Calculated properties

| Formula | System | Theory | Remark | In–In distance of closest approach in the simulation cell [Å] | Closest approach between any indium atom and any oxygen atom in the cell [Å] | Closest approach between any indium atom and any zinc atom in the cell [Å] | O–O distance of closest approach in the simulation cell [Å] | Closest approach between any oxygen atom and any zinc atom in the cell [Å] | Zn–Zn distance of closest approach in the simulation cell [Å] |
|---|---|---|---|---|---|---|---|---|---|
| ZnGaInO4 | struck O lattice atom, layered, Ga/Zn-ordered structure, axes b < a < c, bonded to 1 Ga and 3 In, 182-atom cell at 0 K, kicked about 3° off [010], 43° from pointing at a bonded neighbour, on a line that passes 0.2 Å from the O atom 3.3 Å ahead, one trajectory after a recoil of 15.7 eV | r2SCAN molecular dynamics | may be off, as a trajectory didn't conserve energy well | 3.10 | 1.68 | 3.15 | 1.34 | 1.66 | 2.71 |